Simulation summary

Calculations on BaCu in Cmcm with DFT-HSE06 (remark: doubtful: it relaxed to a cell whose proportions differ from the given one's by over 8%) yield a theoretical electronic band gap of 0.00 eV. Calculations on PtAu₃ in C2/m ((001) plane strained biaxially by -1.2%) with SevenNet-l3i5 (machine-learned potential) yield a softest optical mode frequency at q = 0 (negative if unstable) of 56.87 cm-1.